compound & symmetry & functional & electron DOS effective mass [m_0] & 300 K effective density of conduction-band states NC [cm⁻³] & CB1–CB2 separation [eV] & effective mass (holes) [m_0] & m*_DOS,h [m_0] & effective valence band density of states (300 K) [cm⁻³] \\
\hline
CPONCl2 & P21/c & r2SCAN+rVV10 & 4.5 & 2.4e+20 & 0.09 & 2.5 & 2.8 & 1.2e+20 \\